Computed values

r2SCAN meta-GGA predicts that the (100) face of Sr₇Ca₃ intermetallic in P-1, #2 (11.1 Å film) has a work function of 2.52 eV. rVV10 gives an atomically thin sheet of Sr₂TeBr₂ in R-3m, #166 (2 layers) a VBM depth below vacuum of 5.91 eV. HSE06+D3 gives an atomically thin sheet of Hf₂ZrS₄Se₂ in C2, #5 (3 layers) a VBM depth below vacuum of 6.66 eV. r2SCAN meta-GGA gives a Li₄SeO₅(001) slab in C2/c, #15 (15.5 Å film) a VBM depth below vacuum of 5.73 eV. r2SCAN meta-GGA gives a neutral P vacancy defect (9-fold site) in scandium ruthenium phosphide (ScRu₆P₄) in P-6m2, #187 (33-atom cell) an average outward displacement of the defect's nearest neighbors of -0.099 Å and a largest displacement of a host atom of 0.320 Å. When undoped ZnS (phase not stated) is measured, the band gap is 3.54 eV (298 K). r²SCANh gives Re on the Zn site (site 3 of 5) in zinc monosulfide in Cm, #8 (1 in 15) (remark: doubtful: a missing or small moment may come from starting with too little spin, or none) a calculated largest gap near EF of 1.172 eV, a calculated energy gap between occupied and unoccupied states of 0.000 eV, a net spin magnetisation per cell of 1 μ_B and a max. atomic spin moment ms of 0.615 μ_B. HSE06 hybrid DFT gives Sn substituting for Pd (next to 2 Pd and 8 Ti) in Ti3Pd5 in P4/mmm (1 in 20) an energy of substitution of 0.37 eV. r2SCAN meta-GGA predicts that a neutral Ga vacancy defect (site 7 of 8) in Ga₈PAs₄Sb₃ in R3m, #160 (48-atom cell) has an average outward displacement of the defect's nearest neighbors of 0.006 Å and a largest displacement of a host atom of 0.175 Å. r2SCAN meta-GGA predicts that Ba₂MgBi₂ intermetallic in Cmc2₁, #36 has a me* of 0.13 m0. vdW-DF3-opt2 predicts that an atomically thin sheet of SrO₄Cl₂ in Ccce, #68 (1 layer) has an electron affinity χ of 1.89 eV. r2SCAN meta-GGA gives a (110)-oriented film of TiCoNiCu intermetallic (about 8 Å thick, with Ag for the outermost Cu) an average DOS within approximately ±0.2 eV of the Fermi level of 0.598 states/eV per atom, a near-EF spin polarization of -31.15 % and a max. atomic spin moment ms of 1.247 μ_B. SevenNet-0 (machine-learned potential) predicts that potassium copper oxide (K₂CuO₂) in I4/mmm, #139 has a VRH shear modulus G of 13.09 GPa, a Hill Young's modulus EH of 34.41 GPa, a c11 of 41.28 GPa, a c12 of 19.65 GPa, a c13 of 20.96 GPa and a c33 of 87.84 GPa. r2SCAN meta-GGA gives an atomically thin sheet of WMoS₂Se₂ (remark: doubtful) an electron affinity χ of 4.45 eV. DFT (PBEsol) predicts that rubidium lithium zinc oxide (RbLiZnO₂) in C2/m, #12 has a cell volume per atom of 13.5 Å³/atom. HSE06 hybrid DFT gives the (100) surface of Sr2CuCrO3S in P4/nmm (3.9 Å film) a mean nearest-neighbour (NN) spacing of 2.090 Å, a height difference between the highest and lowest nuclei in the film of 4.069 Å and a minimum nearest-neighbour distance of 1.840 Å. vdW-DF-C09 gives a neutral Ge vacancy (site 2 of 3) in SnGeTe2 in C2 (36-atom cell, from the pure elements) (remark: doubtful: it includes the strain energy of another functional's geometry) a formation energy of 0.80 eV. r²SCAN+D4 predicts that Ga substituting for Cd in Fr2CdSe2 in Ibam (1 in 6) (remark: doubtful: the moment doesn't fit the electron count, so bands are partly filled on this k-mesh) has a net spin magnetisation per cell of 0.889 μ_B and a max. atomic spin moment ms of 0.202 μ_B. r²SCAN+SOC gives a neutral Sr vacancy defect in SrAuZn₃ intermetallic in I4mm, #107 (25-atom cell, from the pure elements) a formation energy of 3.22 eV. DFT-LDA gives La₈AgGa₂ intermetallic in P-1, #2 an average DOS within approximately ±0.4 eV of the Fermi level of 1.052 states/eV per atom. DFT (PBEsol) gives the (100) surface of CsLiPbSe2 in C2/m (7.6 Å film) an electron affinity χ of 2.64 eV. vdW-DF-cx gives Pb on the Ga site in GaAl₅ intermetallic in P-3m1, #164 (1 in 4) an average DOS within approximately ±0.4 eV of the Fermi level of 0.418 states/eV per atom. r2SCAN meta-GGA gives a neutral Se vacancy defect in scandium selenide (Sc₃Se) in Pnma, #62 (32-atom cell) an average outward displacement of the defect's nearest neighbors of -0.075 Å and a largest displacement of a host atom of 0.172 Å. PBEsol+D3(BJ) predicts that the (110) face of rubidium lithium aluminum hydride (Rb₂LiAlH₆) in Fm-3m, #225 (11.3 Å film) has a calculated Eg (direct) of 2.124 eV. r²SCAN+SOC gives Nb2WSi2 in P4/mbm a cell volume per atom of 15.3 Å³/atom. DFT-LDA predicts that neutral Pt on the Ag site in ZrPt₆Ag intermetallic in P4/mmm, #123 (32-atom cell) has an average DOS within approximately ±0.4 eV of the Fermi level of 0.824 states/eV per atom. HSE06 hybrid DFT gives Y2AuZn7 in P-4m2 an average DOS within approximately ±0.4 eV of the Fermi level of 0.440 states/eV per atom. WC predicts that Y₃Au₂Ag₃ intermetallic in P31m, #157 has an average DOS within approximately ±0.4 eV of the Fermi level of 0.639 states/eV per atom. OFR2 gives Sn₂SiGe₂ in C2/m, #12 (remark: doubtful: it includes the strain energy of another functional's geometry) an enthalpy of formation of 0.24 eV/atom. r2SCAN meta-GGA predicts that Mn on the Ag site (site 1 of 2) in silver gallium tin selenide (Ag₂GaSnSe₄) in I-4, #82 (1 in 10) has an energy of substitution of -1.20 eV. HISS+SOC gives Rb2Pt3S4 in Fmmm a calculated Eg (direct) of 3.077 eV. DFT (PBEsol) gives the (11-20) face of ruthenium iridium silicide (RuIr₂Si₂) in P-3m1, #164 (11.9 Å film) an average DOS within approximately ±0.2 eV of the Fermi level of 0.734 states/eV per atom. HSE06 hybrid DFT gives N on the O site (3-fold site) in strontium copper oxide (SrCu₂O₃) in Cmmm, #65 (1 in 18) (remark: doubtful: it includes the strain energy of another functional's geometry) an energy of substitution of 3.67 eV.